We ran rev-vdW-DF2 on CH₃CH₂I on Rh(111) + 2.5 Me-amd/nm² precoverage (1.57 nm² cell, Me-amd: N,N'-dimethylacetamidinate) and found that its adsorbate net charge from Bader charge analysis is 0.10 e, its ΔWF on adsorption is -0.10 eV and its ω_max of the adsorbate (harmonic) is 3116 1/cm. When SiH3SiH2SiH2 adsorbed on Ni/Si-terminated NiSi(111) precovered with 2.6 PF3 per nm² (1.16 nm² cell) is calculated with rev-vdW-DF2, the adsorbate net charge from Bader charge analysis is 0.09 e, the ΔWF on adsorption is -0.15 eV and the ω_max of the adsorbate (harmonic) is 2168 1/cm. We ran rev-vdW-DF2 on CH₂CH₂OH adsorbed on the Ir(111) surface precovered with 7.8 × 10^14 CO/cm² (supercell area of 1.03 nm²) (remark: the layer rearranges into a higher form than its reference, and a lower one may exist) and found that its adsorbate net charge from Bader charge analysis is -0.03 e, its ΔWF on adsorption is -0.56 eV and its ω_max of the adsorbate (harmonic) is 3587 1/cm. We ran rev-vdW-DF2 on Co(CH₂CHCH₂)(CO)₃ on Co/Si-terminated CoSi(100) in the presence of preadsorbed silicon (14.1 × 10¹⁴ atoms/cm²) (supercell area of 1.56 nm²) (remark: the surface itself rearranges) and found that its adsorbate net charge from Bader charge analysis is -0.74 e and its ΔWF on adsorption is -0.31 eV. When HCO on Mo(321) with 7.2 preadsorbed Cl atoms per nm² (supercell area of 1.11 nm²) is calculated with rev-vdW-DF2, the adsorbate net charge from Bader charge analysis is -1.04 e, the ΔWF on adsorption is 0.09 eV and the ω_max of the adsorbate (harmonic) is 2954 1/cm. When CH₃OH on Ru(101̄5) + 2.4 Me-amd/nm² precoverage (1.69 nm² cell, Me-amd: N,N'-dimethylacetamidinate) is calculated with rev-vdW-DF2, the adsorbate net charge from Bader charge analysis is -0.02 e, the ΔWF on adsorption is -0.08 eV and the ω_max of the adsorbate (harmonic) is 3256 1/cm. When CCHN adsorbed on the Co/Si termination of CoSi₂(110) is calculated with rev-vdW-DF2, the adsorbate net charge from Bader charge analysis is -2.25 e, the work function shift on adsorption at 1 adsorbate per 1.21 nm² is -0.04 eV and the ω_max of the adsorbate (harmonic) is 2994 1/cm.